Simulation summary

crystal & space group & system & theory & electron affinity [eV] \\
\hline
SrCaO2 & P4/mmm & (110) surface, 22.3 Å film & LDA & 0.45 \\